Simulation summary

Compound  System  Method  Remark  Segregation energy from a substitutional site in bulk Mo (negative if bound) (most stable site) [eV]
bcc Mo Σ13 (431)[-111] symmetric tilt grain boundary containing Mg  A = 1.01 nm² per solute  RPBE  the same calculation in r2SCAN missed its lab check  -0.44